r²SCAN predicts that BaNbS$_3$ (P6$_3$/mmc, #194) has a crystallographic density D$_x$ of 4.57 g/cm3, a signed distance to the hull of all other phases (positive above) of 18 meV/atom, an energy of cohesion of 5.21 eV atom⁻¹ and a density of states at the Fermi energy of 0.27 per eV per atom. r²SCAN+rVV10 gives Dy$_3$Rh$_2$In$_3$ (P$\bar{6}$2m, #189) a crystallographic density D$_x$ of 9.72 g/cm3 and a signed distance to the hull of all other phases (positive above) of 35 meV/atom.